Computed values

- a-InGaZnO$_4$ (low density, 4.75 g/cc), Ga atom (bonded to 5 O; 3.08 Å from the defect) at an O vacancy holding one H (charge -1; as H on metal; the missing O was bonded to 2 In and 1 Zn; nearest metals In at 1.4 Å, In at 2.4 Å, Zn at 2.6 Å, Ga at 3.1 Å and In at 3.7 Å): LAK on r2SCAN geometries (remark: such values missed their lab check; a learned potential made the glass; metals trap two of the electrons, and in HSE06 such forms are almost never as stable as charge +1) quadrupole coupling C_Q of ⁷¹Ga -17.0 MHz